Calculated properties

With HSE06, we obtain for interstitial O in a stack of monoclinic HfO2(010) sandwiched between TiN(001) electrodes (2.1 Å from the outermost electrode layer at interface 1, areal density 9.4×10¹³ cm⁻²) (remark: one site in one model; the defect moves or rebonds away from this site; includes another atom's leaving its site; includes a wider rearrangement of the stack; only its sign was checked against measurements) a ΔΦe, positive for increasing effective work function of 0.65 eV.